Computed values

Within r2SCAN+rVV10, Bi2AuBa5O (P4/mmm, #123) is found to have a calculated energy gap of 0.00 eV.

Within r²SCAN, Sn3Au6Sr2 (P-62m, #189) is found to have an avg. Bader vol. (Sr) of 20.1 Å3, an avg. Bader vol. (Au) of 27.3 Å3 and an avg. Bader vol. (Sn) of 22.9 Å3.

Ti6PdS12 (C2/m, #12) was studied in r²SCAN, where its lightness (L*) equals 69, its colour parameter a* equals -1, its CIELAB yellow-blue coordinate b* equals 9 and its C*ab equals 9.

Within HSE06, PdCs2H2 (Pnnm, #58) is found to have a calculated energy gap of 2.30 eV.

Within r²SCAN, GaY3OS (P21/m, #11) is found to have a number of 4d electrons per yttrium atom in filled states of 1.7, a mean energy of the filled yttrium 4d states measured from the Fermi level of -3.03 eV, a number of 4s electrons per gallium atom in filled states of 1.2, a mean energy of the filled gallium 4s states measured from the Fermi level of -6.00 eV, a number of 4p electrons per gallium atom in filled states of 2.6 and a mean energy of the filled gallium 4p states measured from the Fermi level of -1.26 eV.

Within r2SCAN shifted to the HSE06 gap, Ba2SrF8 (C2/m) is found to have a calculated onset energy in excess of the band gap Eg of 0.08 eV, an E_onset (direct absorption, α = 10/μm) of 3.22 eV, an α_dir(589 nm) of 0.00 per μm and an ideal PCE at 0.5 μm absorber thickness (direct transitions only) of 4.1 %.

Within r²SCAN, CeFeH5 (Immm) is found to have an interband contribution to ε2 at 0.5 eV of 0.56, an interband contribution to ε2 at 0.75 eV of 2.1, an interband contribution to ε2 at 1 eV of 2.1, an interband contribution to ε2 at 1.25 eV of 4.8, an interband contribution to ε2 at 1.5 eV of 6.5 and an interband contribution to ε2 at 2 eV of 6.7.

Within r2SCAN+rVV10, In2Au2Se3S (C2, #5) is found to have an avg. Bader vol. (Au) of 25.9 Å3, an avg. Bader vol. (In) of 19.5 Å3, an avg. Bader vol. (Se) of 30.5 Å3 and an avg. Bader vol. (S) of 24.8 Å3.

Within r²SCAN, Sr3CuAg (C2/m) is found to have an intensity reflection coefficient at 450 nm of 57 %, an intensity reflection coefficient at 550 nm of 64 %, an intensity reflection coefficient at 633 nm of 65 % and an intensity reflection coefficient at 650 nm of 65 %.

Sr2Sc2O5 (P4/mmm) was studied in r2SCAN shifted to the HSE06 gap, where its refractive index for 589 nm light polarised normal to the c axis equals 1.96 and its n (E ∥ c, λ = 589 nm) equals 1.95.

TiIrPdAl (F-43m) was studied in r²SCAN, where its unscreened free-carrier plasma energy ħω_p equals 4.32 eV, its first (lowest) plasmon energy equals 17.84 eV, its percentage of solar radiation absorbed by an opaque slab equals 49 %, its daylight transmittance of a 10 nm film equals 31 % and its absorptive part ε2 of the interband dielectric function averaged from 800 to 2500 nm equals 30.

BiTiWO6 (C2) was studied in r2SCAN+U, where its number of 6s electrons per bismuth atom in filled states equals 1.8, its barycentre of the filled part of the Bi 6s band referenced to the valence band edge Ev equals -9.79 eV, its number of 6p electrons per bismuth atom in filled states equals 1.1, its barycentre of the filled part of the Bi 6p band referenced to the valence band edge Ev equals -5.92 eV, its number of 3d electrons per titanium atom in filled states equals 1.9 and its barycentre of the filled part of the Ti 3d band referenced to the valence band edge Ev equals -5.34 eV.